1. α-Al2O3 in R-3c, Hg on Al's site, charge +2, spin 1/2, about C1 symmetry, nucleus: O with 3 Al at 1.84 to 1.96 Å and 1 Hg at 2.10 Å, 4.22 Å from the atom with the most spin: DD-PBE0 on HSE06 geometries ¹⁷O hyperfine coupling (A_xx + A_yy + A_zz)/3 -44.2 MHz, ¹⁷O dipolar hyperfine coupling T (A∥ = a_iso + 2T) -44.8 MHz, C_Q(¹⁷O) -5.87 MHz, net spin within the atom's Voronoi cell 0.252 electrons
2. clean GaAs(001)(2×4)-β2, reaction AsH2C(CH3)3(g) → AsHC(CH3)3* + H* (dissociative adsorption) at the two atoms of one dimer (bare As and bare As), the dimer is a top one, 2.55 nm² cell: transition-state theory on r2SCAN+rVV10 (remark: this method missed its lab check on barriers; a higher saddle may lie on the way; the adsorbed state is at another site) log10(k/s⁻¹) from the adsorbed state at 400 °C -6.8, log10(k/s⁻¹) from the adsorbed state at 550 °C -3.1, log10(k/s⁻¹) from the adsorbed state at 700 °C -0.5
3. elementary step SiF₄* → SiF₃* + F* on the Si-precovered (10.1 per nm²) Si-terminated PtSi(011) surface, axes b < a < c, 1.58 nm² cell: RPBE//rev-vdW-DF2 E_TS − E(separately adsorbed products) 1.70 eV, transition-state energy relative to the gas-phase reactant 1.15 eV
4. o-Hf₀.₅Zr₀.₅O₂(100)/a-Al₂O₃ heterostructure, Al atom (bonded to 5 O at 1.79 to 1.86 Å; 2.4 Å from the defect's centre; 0.8 Å into the amorphous Al2O3 from the interface) at an O vacancy (charge +2; at the interface) in a stack: PBEsol ΔSCF on HSE06 geometries (remark: atoms' shifts narrowly missed their lab check; one small model of the interface; the alloy is an ordered stand-in; the frozen core made Al's shifts 12% off in test molecules) Al 2p binding energy shift relative to the average inside the defect-free amorphous Al₂O₃ -0.02 eV, Al 2p core-level shift in the initial-state approximation, relative to the average for atoms inside the amorphous Al₂O₃ in the absence of the defect 0.22 eV, screening contribution to the Al 2p binding-energy shift with respect to the average inside the a-Al₂O₃ without the defect -0.24 eV
5. reaction Ir(cyclo[CCH2CH2CHCHCH2CH2CH])(MeCp)* → Ir(MeCp)* + cyclo[CCH2CH2CHCHCH2CH2CH]* on Ir(111) precovered with 3.7 N per nm², 1.61 nm² cell: optB88-vdW//rev-vdW-DF2 (remark: this method puts whole depositions too far uphill; an adsorbate's ring lies on the surface, and has nearly left its metal) ΔE_rxn (species adsorbed separately) -0.27 eV
6. AbbA-BccB-CaaC-BccB-stacked 4-layer GaSe, sites lettered from the bottom, anions in capitals: optB86b-vdW (remark: not checked against measurements) valence-band maximum (VBM) vs. vacuum above the slab -5.389 eV, conduction band edge with respect to the vacuum level above the slab -4.285 eV
7. initially bare monoclinic HfO2(-111), after adding 10.7 HF per nm², one impact of a neutral 25 eV Ar atom, incident along the normal, on a line that passes 1.26 Å from H 0.3 Å below the top and 1.79 Å from F 0.2 Å below the top, slab at 0 K: r2SCAN meta-GGA (remark: not checked against measurements; a longer run might end differently; one trajectory, not a mean) net energy change of the relaxed slab plus any departed species at rest, relative to the pristine slab and the free projectile 3.51 eV
8. CuAl in C2/m, F at a vacancy of Cu near Cu on Al's site, replacing one 4i Al atom whose nearest neighbor is Cu at 2.43 Å, cell with β = 125°: RPBE (remark: not checked against measurements) formation energy relative to that of off-center F on Al's site, at the 4i Al site whose nearest neighbor is Cu at 2.43 Å -0.32 eV
9. Co in Fm-3m, interstitial Br, ferromagnetic, another low site, Br takes a site of Co and pushes that atom out, Br next to 9 Co, host Co displaced off the lattice sites, 0.48 Å from the nearest ideal Co site: RPBE shortest bromine-cobalt distance 2.26 angstrom
10. an O vacancy with added S near the interface of amorphous HfO2 on amorphous InGaZnO4, 5.7 Å into the amorphous HfO2 from interface 1: HSE06 hybrid DFT (remark: one site in one model; the passivant doesn't stay bonded at the defect) net spin polarization N↑ − N↓ in charge state +6 0.00 μ_B, length of the shortest bond formed by the S atom, with O, charge state +6 1.493 angstrom, IAO-based partial atomic charge on S at total charge +6 1.67 e
11. monoclinic ZrO2 in P21/c, Te on O's site, charge -1, spin 1/2, on the O site with 3 Zr at a mean 2.09 Å, about C1 symmetry, nucleus: Zr with 6 O at 2.11 to 2.26 Å and 1 Te at 2.60 Å, with the most spin: r2SCAN on HSE06 geometries net spin within the atom's Voronoi cell 0.357 electrons
12. (111) face of bare palladium, ordered monolayer of the amine C4H11N (R-NH2 → RNH2*, R = butyl): rev-vdW-DF2 (remark: not checked against measurements; r2SCAN+rVV10's magnetism here may be an artefact; a small difference, which magnifies errors) incremental reaction energy per added molecule (3.81 → 4.36 nm⁻², negative if exothermic) -0.5 eV, incremental reaction energy per added molecule (4.36 → 5.09 nm⁻², negative if exothermic) -0.7 eV
13. β-Si₃N₄(0001) with 6.0 Si-H and 6.0 NH per nm², etch step (*N)2(*NH)SiH + HCl(g) → (*N)(*NH)SiHCl + *NH (HCl breaking the Si-N back bond (to *N)), 1.50 nm² cell: HSE06-D3(BJ)//r2SCAN+rVV10 (remark: r2SCAN+rVV10 missed its lab check on barriers) E_a (from the adsorbed state) 1.24 eV, E_TS (relative to separated reactants) 0.88 eV, energy barrier for the reverse reaction 0.10 eV
14. amorphous WO3, reaction W-O + H2S → W-SH + H-O of one molecule with one W-O bond, at one 1.7 Å bond picked for a low product, with the attacked W bonded to 4 O, and the leaving O to 1 W: PBE0-D3(BJ) on r2SCAN+rVV10 geometries (remark: a learned potential made the glass; its cells are open ones, with large voids; the attacked bond doesn't fully break) calculated transition-state band gap at Γ 3.52 eV, calculated E_g(Γ) of the product cell 3.76 eV
15. non-crystalline SrTiO₃, reaction Sr-O + H2 → Sr-H + H-O of one molecule with one Sr-O bond, at one 2.48 Å bond picked as typical, with the attacked Sr bonded to 6 O, and the leaving O to 1 Ti and 3 Sr at angles of 99°, 110° and 149° to the bond: PBE0-D3(BJ) on r2SCAN+rVV10 geometries (remark: barely checked against measurements; a learned potential made the glass; other bonds change too; probably about 0.2 eV too low, to judge by coupled cluster on molecules; the search is unsure in glasses with a metal; reducing the cations instead may be far more favourable; the attacked bond doesn't fully break) reaction barrier measured from the free molecule and the empty glass 1.79 eV, reaction barrier measured from the molecule's most stable state beside the bond 1.31 eV
16. α-cristobalite SiO2(101) with 4.9 single silanols per nm², band of the bend of OH bonded to Hf and Si (one mode per cell) at the reacting site after the step O-H* + HfCp(NMe2)3 → O-Hf(NMe2)3* + CpH, 1.6 nm² cell: r2SCAN+rVV10 (remark: such values missed their lab check in r2SCAN+rVV10; the product may have lower forms) harm. freq. 948 cm^-1, harmonic frequency ω of the deuterated analog (D for H) 763 cm^-1